Simulation summary

| Crystal | Space group | Method | Result |
|---|---|---|---|
| MgAl<sub>2</sub>SiO<sub>6</sub> | #148 | TASK | harmonic average of the effective mass of holes over crystal directions 1.901 m_e |
| Mg<sub>4</sub>HgSe<sub>5</sub> | #166 | B3PW91 | computed VBM–CBM gap 1.37 eV |